Calculated properties

Within PBEsol, the (001) surface plane of Ni4Co (I4/m, No. 87) (d_slab = 6.9 Å) is found to have a density of states within about 0.2 eV of the Fermi energy of 1.436 states/eV per atom, a spin polarization near EF of -80.60 % and a highest spin moment of any atom of 1.947 Bohr magnetons.
Within HSE06, the (001) surface plane of AuSr2 (Pnnm, No. 58) (d_slab = 9.0 Å) is found to have a density of states within about 0.2 eV of the Fermi energy of 0.586 states/eV per atom.
The (10-10) surface plane of Ni3PdSc4 (R-3m, No. 166) (d_slab = 5.2 Å) was studied in r2SCAN, where its density of states within about 0.2 eV of the Fermi energy equals 0.698 states/eV per atom.
The (100) surface plane of Co4Fe5Ge (C2/m, No. 12) (d_slab = 17.2 Å) was studied in PBEsol, where its density of states within about 0.2 eV of the Fermi energy equals 0.705 states/eV per atom, its spin polarization near EF equals -33.77 % and its highest spin moment of any atom equals 2.914 Bohr magnetons.